First-principles data

Calculations on Be4BP (R-3m) with r²SCAN yield a ΔE_f of -0.1 eV atom⁻¹.
Calculations on Gd3Ni2Pb (P-3m1) with r²SCAN yield a ΔE_f of -0.3 eV atom⁻¹.
Calculations on aluminum zirconium selenide (AlZr2Se6) (P-1) with r2SCAN+rVV10 yield a ΔE_f of -1.3 eV atom⁻¹.
Calculations on In2SbTe5 (P-3m1) with r2SCAN+rVV10 yield a ΔE_f of -0.3 eV atom⁻¹.